Calculated properties

* bare m-HfO2(001) surface, Cl atom (bonded to Hf, and to 2 Hf of the surface) of intact adsorbed HfCl4, coverage 0.95 per nm²: PBEsol ΔSCF on r2SCAN+rVV10 geometries (remark: its lab check passed, but had no case like this; the surface is metastable, as it has a lower form; partly dissociated, with a bond stretched by over 18%; a bond of the surface opens) core-level Cl 2p3/2 binding energy (from the vacuum level of the adsorbate-free surface, calibrated to one measured line) 205.00 eV
* homogeneous gas reaction in which RhH(CO)3 oxidatively adds H2S to afford RhH2(SH)(CO)3: ωB97X-D3(BJ) (remark: the path may end in a higher isomer of the product) S-H distance (broken bond, in the product) 4.02 Å, S-H Mayer bond order (broken bond, in the product) 0.07, Rh-S distance (new bond in the product) 2.44 Å, Rh-S Mayer bond order (new bond in the product) 0.89, Rh-H distance (new bond in the product) 1.58 Å, Rh-H Mayer bond order (new bond in the product) 0.84
* V_O near the HfO2/Ge(001) interface, 1.2 Å into the amorphous HfO2 from interface 1, the upper (001) face of Ge against HfO2, at a site bonded to 1 Ge + 1 Hf: DFT-HSE06 (remark: one site in one model) net spin moment (charge state 0) 0.00 μB, shortest distance across the vacancy, Ge-Hf (charge state 0) 3.47 Å
* aqueous cleavage of the Si-H bond of Si(OH)-H on an edge of a ten-atom cage cut from silicon and capped with H, as on a (100) face (a cluster model of silicon) by HF with H3O⁺, 3 further explicit waters, etchant at 1 mol/L, its parts already together, associative path: ωB97M-V/C-PCM//B3LYP-D4 (remark: this method missed its lab check; the change with temperature is unreliable) log10 of the Eyring rate per bond in s⁻¹ (80 °C, 1 mol/L of preassociated etchant) -1.6
* gaseous Ir(CH3C(O)O)F5: PW6B95-D3(BJ)//ωB97X-D3(BJ) (remark: the doublet is spin-contaminated, so the true gap may be twice this; strong spin-orbit coupling is left out) energy of the doublet relative to the quartet 22.6 kJ/mol
* rutile GeO2 in P42/mnm, no. 136, interstitial Br, in the lowest form on its migration path: DFT-HSE06 (remark: a rival form or path lies close; not checked against measurements) lowest principal value of the elastic dipole (positive if it expands the crystal) (charge -1, Fermi level at the valence band top) 16.8 eV, middle principal value of the elastic dipole (positive if it expands the crystal) (charge -1, Fermi level at the valence band top) 47.8 eV, highest principal value of the elastic dipole (positive if it expands the crystal) (charge -1, Fermi level at the valence band top) 55.9 eV
* F-43m SiGe host with sulfur incorporated at 3.12% of the germanium lattice positions (7.3×10²⁰ cm⁻³), ordered alloy, periodic array of neutral dopants, at the undoped r2SCAN lattice, site symmetry -43m, no spin-orbit coupling: DFT-r2SCAN (remark: not checked against measurements; another form is close in energy, and other methods may prefer it; its carriers are neither clearly free nor bound; the conduction band edge is ill-defined) shift on doping of the lowest level into which the conduction band edge splits -0.251 eV, spectral weight of the lowest level into which the conduction band edge splits 51 %, shift on doping of the second-lowest level into which the conduction band edge splits 0.013 eV, spectral weight of the second-lowest level into which the conduction band edge splits 15 %, shift on doping of the third-lowest level into which the conduction band edge splits 0.231 eV, spectral weight of the third-lowest level into which the conduction band edge splits 32 %
* CN(ads) → C(ads) + N(ads) on CoSi2(110) with Co/Si termination: rev-vdW-DF2 C-N distance in the transition state (breaking bond) 2.11 Å, magnitude of the transition state's imaginary frequency (rigid slab) 258 cm-1, net Bader charge on the adsorbate in the transition state -3.24 e, zero-point correction to the forward barrier -0.03 eV
* amorphous indium-gallium oxide (1:1 In:Ga), O atom (bonded to 1 In and 2 Ga; 3.89 Å from the defect) at interstitial H (charge -1; as H on metal; nearest metals In at 1.7 Å, Ga at 2.7 Å, In at 2.8 Å, Ga at 2.8 Å and Ga at 3.4 Å): HSE06 on r2SCAN geometries (remark: such values missed their lab check; a learned potential made the glass; usually not the lowest form at this charge) quadrupole coupling C_Q of ¹⁷O 4.14 MHz
* P-doped Si3Ge (P-4m2, 1.04% of Si sites substituted, 3.8×10²⁰ cm⁻³), ordered alloy, periodic array of neutral dopants, site beside 4 Si, at the undoped r2SCAN lattice, site symmetry -42m, no spin-orbit coupling: HSE06 on r2SCAN geometries (remark: not checked against measurements; another form is close in energy, and other methods may prefer it) Fermi level above the conduction band edge (undoped host with as many electrons in rigid bands) 0.297 eV, density of states at the Fermi level (undoped host with as many electrons in rigid bands) 3e+21 per eV per cm³
* hydroxylated α-Al2O3(0001), with 15.3 bridging OH per nm², reaction O-H* + O-SiH(NMe2)2* → (O)2SiH(NMe2)* + HNMe2 (later ligand exchange; following O-H* + SiH(NMe2)3 → O-SiH(NMe2)2* + HNMe2; the grafted Si is bonded to one O of the surface), 1.37 nm² cell: r2SCAN+rVV10 zero-point correction to the activation barrier -0.08 eV
* gas-phase reaction Rh(NH2)2F4 + NH3 → Rh(NH2)3F3 + HF: PBE0-D3(BJ)//ωB97X-D3(BJ) (remark: the same calculation in ωB97M-V missed its lab check on activation energies; spin-contaminated; part of the path wasn't followed, so the barrier may be higher) activation enthalpy at 298 K (from separated reactants, doublet path) 101.2 kJ/mol